Simulation summary

1. gas-phase reaction ZrCl3(NHiPr) → ZrHCl3 + HN=CMe2: transition-state theory on ωB97M-V//PBE0-D3(BJ) (remark: not checked against measurements; the saddle lies below the separated products) log10 of the high-pressure rate constant in s⁻¹ (200 °C) -4.2, log10 of the high-pressure rate constant in s⁻¹ (300 °C) -0.4, log10 of the high-pressure rate constant in s⁻¹ (400 °C) 1.7
2. the gas-phase reaction Al(OMe)3 → AlH(OMe)2 + HCHO: transition-state theory on ωB97M-V//PBE0-D3(BJ) (remark: not checked against measurements; the saddle lies below the separated products) log10 of the high-pressure rate constant in s⁻¹ (200 °C) -8.3, log10 of the high-pressure rate constant in s⁻¹ (300 °C) -4.4, log10 of the high-pressure rate constant in s⁻¹ (400 °C) -1.7
3. gas-phase reaction GaH3 → GaH + H2: transition-state theory on r2SCAN-D4//PBE0-D3(BJ) (remark: not checked against measurements) log10 of the high-pressure rate constant in s⁻¹ (200 °C) -10.1, log10 of the high-pressure rate constant in s⁻¹ (300 °C) -5.9, log10 of the high-pressure rate constant in s⁻¹ (400 °C) -2.9
4. gas-phase reaction Ag(NEtMe) → AgH + MeN=CHMe: transition-state theory on CCSD(T)//PBE0-D3(BJ) (remark: not checked against measurements) log10 of the high-pressure rate constant in s⁻¹ (200 °C) -3.5, log10 of the high-pressure rate constant in s⁻¹ (300 °C) -0.6, log10 of the high-pressure rate constant in s⁻¹ (400 °C) 1.5
5. gas-phase reaction Mo(OEt)5 → Mo(OH)(OEt)4 + C2H4: transition-state theory on ωB97M(2)//PBE0-D3(BJ) (remark: not checked against measurements) log10 of the high-pressure rate constant in s⁻¹ (200 °C) -12.5, log10 of the high-pressure rate constant in s⁻¹ (300 °C) -8.0, log10 of the high-pressure rate constant in s⁻¹ (400 °C) -4.8
6. gas-phase reaction MoO(OiPr)4 → MoO(OH)(OiPr)3 + propene: transition-state theory on ωB97M-V//PBE0-D3(BJ) (remark: not checked against measurements) log10 of the high-pressure rate constant in s⁻¹ (200 °C) -10.1, log10 of the high-pressure rate constant in s⁻¹ (300 °C) -5.9, log10 of the high-pressure rate constant in s⁻¹ (400 °C) -2.9
7. gas-phase reaction WHF5 → WF4 + HF: transition-state theory on PBE0-D3(BJ) (remark: not checked against measurements) log10 of the high-pressure rate constant in s⁻¹ (200 °C) -2.4, log10 of the high-pressure rate constant in s⁻¹ (300 °C) 0.5, log10 of the high-pressure rate constant in s⁻¹ (400 °C) 2.5
8. gas-phase reaction SiMe3(nPr) → SiHMe3 + propene: transition-state theory on ωB97M(2)//PBE0-D3(BJ) (remark: not checked against measurements) log10 of the high-pressure rate constant in s⁻¹ (200 °C) -27.2, log10 of the high-pressure rate constant in s⁻¹ (300 °C) -20.1, log10 of the high-pressure rate constant in s⁻¹ (400 °C) -15.1
9. the gas-phase reaction Lu(OiPr)3 → LuH(OiPr)2 + Me2CO: transition-state theory on ωB97M-V//PBE0-D3(BJ) (remark: not checked against measurements; the saddle lies below the separated products) log10 of the high-pressure rate constant in s⁻¹ (200 °C) -4.4, log10 of the high-pressure rate constant in s⁻¹ (300 °C) -0.2, log10 of the high-pressure rate constant in s⁻¹ (400 °C) 2.6
10. gas-phase reaction BiH2(OEt) → BiH + EtOH: transition-state theory on ωB97M-V//PBE0-D3(BJ) (remark: not checked against measurements; the products need a change of spin) log10 of the high-pressure rate constant in s⁻¹ (200 °C) -3.7, log10 of the high-pressure rate constant in s⁻¹ (300 °C) -0.6, log10 of the high-pressure rate constant in s⁻¹ (400 °C) 1.5
11. gas-phase reaction Sn(iPr)Cl3 → SnHCl3 + propene: transition-state theory on ωB97M(2)//PBE0-D3(BJ) (remark: not checked against measurements) log10 of the high-pressure rate constant in s⁻¹ (200 °C) -22.5, log10 of the high-pressure rate constant in s⁻¹ (300 °C) -16.2, log10 of the high-pressure rate constant in s⁻¹ (400 °C) -11.8
12. gas-phase reaction Mo(OtBu)4 → Mo(OH)(OtBu)3 + Me2C=CH2: transition-state theory on ωB97M(2)//ωB97M-V (remark: not checked against measurements; the functionals disagree widely; a ground state's spin is unsure; the program warned about an electronic state; the products need a change of spin) log10 of the high-pressure rate constant in s⁻¹ (200 °C) -11.7, log10 of the high-pressure rate constant in s⁻¹ (300 °C) -7.2, log10 of the high-pressure rate constant in s⁻¹ (400 °C) -4.1